Task: estimate the WC result for Sc4AgCu2Ga [R-3m].
Answer: N(E) within ~0.4 eV of EF 0.844 states/eV per atom

Q: What does SCAN give for HfTiZr4Ga4 [P4/m]?
A: The N(E) within ~0.4 eV of EF is 0.743 states/eV per atom, the spin polarization near the Fermi level is -2.69 % and the maximum local spin moment is 1.238 μ_B.

Task: estimate the r2SCAN+rVV10 result for a neutral vacant Ba site (Va_{Ba}) (site 1 of 2) in Ba3Nb2TiO9 [P-3m1] (30-atom cell).
Answer: N(E) within ~0.4 eV of EF 0.181 states/eV per atom

Task: estimate the DFT-PBEsol result for Sr2CaZn9 [C2/m] (remark: doubtful: it relaxed to a cell whose proportions differ from the given one's by over 8%).
Answer: N(E) within ~0.4 eV of EF 0.465 states/eV per atom, arithmetic mean of the Voigt and Reuss shear moduli 23.35 GPa, Hill-averaged Young's modulus 61.24 GPa, C11 81.05 GPa, C12 40.95 GPa and C13 34.57 GPa

Q: What does DFT-PBEsol give for Ba2Au3 [R-3m]?
A: The N(E) within ~0.4 eV of EF is 0.481 states/eV per atom.

Q: What does SOGGA11 give for HfPd2In [P4/mmm] (under +1.6% of biaxial strain in the (001) plane (on the ordered crystal's own axes))?
A: The N(E) within ~0.4 eV of EF is 0.504 states/eV per atom.

Task: estimate the DFT-PBEsol result for a neutral vacant Ti site (Va_{Ti}) (6-fold site) in Ti10PtSb5 [I422] (32-atom cell).
Answer: N(E) within ~0.4 eV of EF 1.018 states/eV per atom

Task: estimate the DFT (LDA) result for I substituting for Te (I_{Te}) in HfTiSe3Te [P3m1] (1 in 4).
Answer: N(E) within ~0.4 eV of EF 0.464 states/eV per atom

Q: What does r2SCAN+SOC give for Ba3In3Ga2 [P63/mmc]?
A: The N(E) within ~0.4 eV of EF is 0.475 states/eV per atom.

Q: What does optB88-vdW give for Nb substituting for Ta (Nb_{Ta}) in TaSnPtS6 [P1] (1 in 4) (remark: doubtful: the cells may differ in a second way, such as a distortion that only some of them made, so their differences needn't come from the stated change)?
A: The N(E) within ~0.4 eV of EF is 0.255 states/eV per atom.

Task: estimate the DFT (LDA) result for PdCoNiAuIn6 [Pm].
Answer: N(E) within ~0.4 eV of EF 0.395 states/eV per atom

Q: What does DFT-r2SCAN give for Co2Pt2Cu5 [Imm2] (remark: doubtful)?
A: The N(E) within ~0.4 eV of EF is 0.623 states/eV per atom.

Task: estimate the DFT-HSE06 result for La substituting for Lu (La_{Lu}) in LuCuSi [P63/mmc] (1 in 8).
Answer: N(E) within ~0.4 eV of EF 0.228 states/eV per atom

Q: What does DFT-PBEsol give for YLuHf4C3N3 [P2/m]?
A: The N(E) within ~0.4 eV of EF is 0.163 states/eV per atom and the Y2Hf4C3N3–Lu2Hf4C3N3 mixing energy (P2/m endmembers as reference) is 11.06 meV atom⁻¹.

Task: estimate the DFT-r2SCAN result for Cr substituting for Mn (Cr_{Mn}) in HfMnPd6 [P63/mmc] (16.7% Cr).
Answer: N(E) within ~0.4 eV of EF 0.665 states/eV per atom, spin polarization near the Fermi level 5.71 %, total spin moment ms of the cell 23.05 μ_B and maximum local spin moment 4.111 μ_B

Task: estimate the DFT-PBEsol result for a neutral vacant In site (Va_{In}) (site 1 of 3) in MgLa2Zn3In4 [P-4m2] (30-atom cell).
Answer: N(E) within ~0.4 eV of EF 0.422 states/eV per atom